First-principles data

DFT (LDA) predicts that interstitial H in Yb6Nb13C18 (R-3) has a H–host binding energy for a single guest atom of 1.65 eV, a relaxation volume of one H interstitial of 0.4 Å3 and a change in total magnetic moment of the cell on adding one H atom of 0.00 μB.

r²SCAN+rVV10 predicts that hexagonal Ti12CsB6O6N6 (P-62m) has an E_form of -2.1 eV/atom.